crystal, functional, remark, result
crystalline W3Ta gate electrode on HfO2, r2SCAN with HSE06 band edges, a learned potential made the glass; doubtful, p-type Schottky barrier 4.01 eV
"crystalline IrRe gate electrode on Al2O3, with 4.5 interfacial O atoms per nm²", r2SCAN with HSE06 band edges, a learned potential made the glass; doubtful, p-type Schottky barrier 2.868 eV
Zr3Mg gate electrode on HfO2, r2SCAN with HSE06 band edges, a learned potential made the glass; doubtful, p-type Schottky barrier 4.476 eV
Sc0.9Sr0.1O1.45–4H-SiC interface, r2SCAN with hybrid band edges, a learned potential made the glass, "valence band offset (VBO, barrier for holes) 2.194 eV"
Ti3Pb gate electrode on SiO2, r2SCAN with HSE06 band edges, a learned potential made the glass; doubtful, p-type Schottky barrier 5.175 eV
CuNb gate electrode on ZrO2, r2SCAN with HSE06 band edges, a learned potential made the glass; doubtful, p-type Schottky barrier 3.884 eV
Zr0.7Y0.3O1.85–4H-SiC interface, r2SCAN with hybrid band edges, a learned potential made the glass, "valence band offset (VBO, barrier for holes) 2.253 eV"
Al0.7Si0.3O1.65–GaN interface, r2SCAN with hybrid band edges, a learned potential made the glass, "valence band offset (VBO, barrier for holes) 1.385 eV"
monolayer PbI2 on Pd(100), r2SCAN+rVV10 with HSE06 band edges, "the sheet didn't stay whole; this method failed a lab check: a barrier's change between two contacts, against spectra", p-type Schottky barrier 1.632 eV
Tb0.7Hf0.3ON0.43–4H-SiC interface, r2SCAN with hybrid band edges, a learned potential made the glass; 4f levels left out, "valence band offset (VBO, barrier for holes) 0.676 eV"
Nb3Fe gate electrode on Al2O3, r2SCAN with HSE06 band edges, a learned potential made the glass; doubtful, p-type Schottky barrier 4.44 eV
"largely disordered Mo3Ba gate electrode on ZrO2, with 2 interfacial O atoms per nm²", r2SCAN with HSE06 band edges, a learned potential made the glass; doubtful, p-type Schottky barrier 4.32 eV
Hf3Ru gate electrode on HfO2, r2SCAN with HSE06 band edges, a learned potential made the glass; doubtful, p-type Schottky barrier 4.485 eV
Sn0.8Lu0.2O1.9–4H-SiC interface, r2SCAN with hybrid band edges, a learned potential made the glass, "valence band offset (VBO, barrier for holes) 2.004 eV"
Sn0.6Al0.4O1.8–4H-SiC interface, r2SCAN with hybrid band edges, a learned potential made the glass, "valence band offset (VBO, barrier for holes) 2.519 eV"
amorphous Ti0.7Si0.3O1.22N0.52 on 4H-SiC, r2SCAN with hybrid band edges, a learned potential made the glass, "valence band offset (VBO, barrier for holes) 1.115 eV"